{"formula": "Li3LaTe3", "sg": "#148", "xc": "r²SCAN+rVV10", "electron density-of-states effective mass [m_e]": 3.1, "effective density of states in the conduction band at 300 K [cm⁻³]": 1.4e+20, "splitting between the lowest and second-lowest conduction bands [eV]": 0.09, "hole effective mass mh* [m_e]": 0.89, "density of states effective mass of holes [m_e]": 1.2, "effective density of states in the valence band at 300 K [cm⁻³]": 3.5e+19}
{"formula": "BaSrMgAsP", "sg": "#36", "xc": "r²SCAN+rVV10", "electron density-of-states effective mass [m_e]": 0.63, "effective density of states in the conduction band at 300 K [cm⁻³]": 1.3e+19, "splitting between the lowest and second-lowest conduction bands [eV]": 0.64, "hole effective mass mh* [m_e]": 0.88, "density of states effective mass of holes [m_e]": 1.0, "effective density of states in the valence band at 300 K [cm⁻³]": 2.6e+19}
{"formula": "YInVCl6", "sg": "P-31c", "xc": "r²SCAN+U+rVV10", "electron density-of-states effective mass [m_e]": 4.5, "effective density of states in the conduction band at 300 K [cm⁻³]": 2.4e+20, "E(next same-spin CB) − E(lowest CB) [eV]": 0.03, "hole effective mass mh* [m_e]": 15, "density of states effective mass of holes [m_e]": 12, "effective density of states in the valence band at 300 K [cm⁻³]": 1.1e+21}
{"formula": "Ca2Ni3O8", "sg": "C2/m", "xc": "r²SCAN+U", "electron density-of-states effective mass [m_e]": 6.0, "effective density of states in the conduction band at 300 K [cm⁻³]": 3.7e+20, "splitting between the lowest and second-lowest conduction bands [eV]": 0.17, "hole effective mass mh* [m_e]": 3.0, "density of states effective mass of holes [m_e]": 6.4, "effective density of states in the valence band at 300 K [cm⁻³]": 4.1e+20}